DFT results

gamma titanium aluminide, -3% strain applied along the [001] axis by DFT-r2SCAN → density of states within about 0.2 eV of the Fermi level 0.818 states/eV per atom, mean Fermi velocity 4.011 10⁵ m/s, energy relative to the unstrained cell 5.369 meV/atom, uniaxial stress, positive in tension -3.338 GPa
SnSeTe (space group P63mc), same cell size and shape as TiSeTe by MS-B86bl → density of states within about 0.2 eV of the Fermi level 0.537 states/eV per atom
Pd3In (space group Pmm2), same cell size and shape as Pd3Ag by HSEsol+SOC → density of states within about 0.2 eV of the Fermi level 0.378 states/eV per atom, mean Fermi velocity 6.334 10⁵ m/s
Ca6PtAg (space group Amm2), +2.25% strain applied along the [010] axis by TM → density of states within about 0.2 eV of the Fermi level 0.737 states/eV per atom
W2NbSb (space group P42/mmc), same cell size and shape as Ta2NbSb by optB88-vdW → density of states within about 0.2 eV of the Fermi level 0.604 states/eV per atom
W2CuPd3 (space group Pmm2), same cell size and shape as W2PtPd3 by DFT-PBEsol → density of states within about 0.2 eV of the Fermi level 0.577 states/eV per atom
Gd3As2Bi (space group P-3m1) by PBEsol+U+SOC → density of states within about 0.2 eV of the Fermi level 0.259 states/eV per atom, largest spin moment on one atom 6.855 μB, largest orbital moment on one atom, in size 0.005 μB
NiAl4 (space group R-3m) by rev-vdW-DF2 → density of states within about 0.2 eV of the Fermi level 0.429 states/eV per atom
RuNiCu (space group I4mm) by DFT-HSE06 → density of states within about 0.2 eV of the Fermi level 0.757 states/eV per atom, mean Fermi velocity 4.132 10⁵ m/s
V3Mo3Pd2 (space group R32) by r2SCAN-L → density of states within about 0.2 eV of the Fermi level 1.374 states/eV per atom
V4NiPd (space group Cmmm), +1.5% biaxial strain in the (001) plane by DFT-HSE06 → density of states within about 0.2 eV of the Fermi level 0.652 states/eV per atom, energy relative to the unstrained cell 4.309 meV/atom, mean in-plane stress, positive in tension 3.510 GPa
D022 TaPd3 (space group I4/mmm), +2.4% strain applied along the [100] axis by DFT-HSE06 → density of states within about 0.2 eV of the Fermi level 0.276 states/eV per atom, mean Fermi velocity 6.794 10⁵ m/s, energy relative to the unstrained cell 4.405 meV/atom, uniaxial stress, positive in tension 3.949 GPa
VPd2Au (space group P4/mmm), +0.75% strain applied along the [100] axis by AM05 → density of states within about 0.2 eV of the Fermi level 0.874 states/eV per atom, mean Fermi velocity 4.138 10⁵ m/s
FeCd2Ag (space group P4/mmm), +3% (001) biaxial strain by PBEsol+SOC → density of states within about 0.2 eV of the Fermi level 0.591 states/eV per atom, largest spin moment on one atom 2.615 μB, largest orbital moment on one atom, in size 0.096 μB
Ca2IrSi (space group Amm2) by LDA+SOC → density of states within about 0.2 eV of the Fermi level 0.526 states/eV per atom, mean Fermi velocity 3.676 10⁵ m/s
Pd2AgGa (space group I4/mmm) by DFT (LDA) → density of states within about 0.2 eV of the Fermi level 0.255 states/eV per atom, mean Fermi velocity 9.886 10⁵ m/s
Y3IrCu2Al3 (space group P-62m) by DFT-HSE06 → density of states within about 0.2 eV of the Fermi level 0.685 states/eV per atom
Pt2Pd3 (space group I4/mmm), +0.5% biaxial strain in the (110) plane by DFT-r2SCAN → density of states within about 0.2 eV of the Fermi level 1.839 states/eV per atom, energy relative to the unstrained cell 0.396 meV/atom, mean in-plane stress, positive in tension 0.757 GPa
In3Al2N3As2 (space group R3m), external pressure of 1.5 GPa by DFT (LDA) → density of states within about 0.2 eV of the Fermi level 0.181 states/eV per atom
Ta2TiMo3 (space group P4/mmm) by DFT-HSE06 → density of states within about 0.2 eV of the Fermi level 0.908 states/eV per atom
NbRuCo2 (space group P4/mmm), +1.5% shear strain between [001] and [110] by r2SCAN+rVV10 → density of states within about 0.2 eV of the Fermi level 0.930 states/eV per atom, mean Fermi velocity 3.480 10⁵ m/s, energy relative to the unstrained cell 1.556 meV/atom, shear stress 2.635 GPa
Ga3AlN2As2 (space group Fmm2) by DFT-PBEsol → density of states within about 0.2 eV of the Fermi level 0.177 states/eV per atom
TaNbMo4 (space group P-3m1) by AM05 → density of states within about 0.2 eV of the Fermi level 0.506 states/eV per atom
In3Te4 (space group R-3m), ε = +1.5% along [1-100], all other strain components zero by BEEF-vdW → density of states within about 0.2 eV of the Fermi level 0.248 states/eV per atom, energy relative to the unstrained cell 1.273 meV/atom, uniaxial stress, positive in tension 0.776 GPa